{"compound": "ordered AlAs0.5P0.5", "space_group": "P-4m2, no. 115", "system": "neutral O_i, supercell of 32 atoms", "method": "rSCAN", "theoretical largest energy gap near the Fermi level [eV]": 1.742, "theoretical electronic gap between occupied and empty levels [eV]": 1.742}
{"compound": "Mg4Zn2O5Cl", "space_group": "Cm", "system": "close pair", "method": "r2SCAN0", "remark": "doubtful: the cells may differ in a second way, such as a distortion that only some of them made, so their differences needn't come from the stated change", "theoretical largest energy gap near the Fermi level [eV]": 4.128, "theoretical electronic gap between occupied and empty levels [eV]": 4.128}
{"compound": "nickel orthogermanate (Ni2GeO4)", "space_group": "I41/amd, no. 141", "system": "Al_Ge, substituted fraction x = 1/4", "method": "hybrid DFT (HSE06)", "theoretical largest energy gap near the Fermi level [eV]": 3.114, "theoretical electronic gap between occupied and empty levels [eV]": 0.000, "cell spin magnetic moment [μ_B]": 15, "maximum site-projected spin moment [μ_B]": 1.701}
{"compound": "HfGe2N4", "space_group": "R3m, no. 160", "method": "DFT-PBEsol", "theoretical largest energy gap near the Fermi level [eV]": 0.999, "theoretical electronic gap between occupied and empty levels [eV]": 0.999}